Calculated properties

Crystal, Symmetry, System, Theory, Remark, E_surf [J m⁻²]
CuCaBaO3(100) slab, "C2/m, no. 12", 18.6 Å film, HSE06, doubtful: it includes the strain energy of another functional's geometry, 0.52
TiSr2O3F2(100) slab, "P4/nmm, no. 129", 7.5 Å film, HSE06, -, 0.53